{"formula": "trigonal KZr2RhIr3PdAl2SbAs", "sg": "P3m1", "xc": "r2SCAN", "density [g/cm³]": 9.07, "cohesive energy [eV/atom]": 5.54, "states at Fermi level [per eV per atom]": 0.175}
{"formula": "triclinic K15N16O16BrF32", "sg": "P1", "xc": "r²SCANh", "density [g/cm³]": 2.28}